Simulation summary

a bilayer of GaSe-type GaInS2 (S-In-Ga-S from the bottom) on HfSe2 in AbC BccB stacking, sites lettered from the bottom, anions in capitals, strained to a common lattice; r2SCAN+rVV10 (remark: not checked against measurements); energy relative to AbC AbbA stacking 9.93 meV per unit cell; vdW gap d_vdW (atomic plane to atomic plane) 3.182 Å; electrostatic potential of the top vacuum region relative to the bottom one 339.0 mV; rigid-layer shear mode frequency 11.6 cm-1; interlayer breathing mode of rigid layers 27.2 cm-1; transferred electron density Δn (bottom layer → top layer) 1.25 ×10¹² cm⁻²
parallel bilayer of GaSe-type AlS on HfS2 midway between AbC AbbA and AbC BccB stacking, stacking listed bottom to top, anions in uppercase, layers strained to a common in-plane lattice constant; r2SCAN+rVV10 (remark: not checked against measurements); energy relative to AbC AbbA stacking 16.67 meV per unit cell; vdW gap d_vdW (atomic plane to atomic plane) 3.243 Å; electrostatic potential of the top vacuum region relative to the bottom one 61.8 mV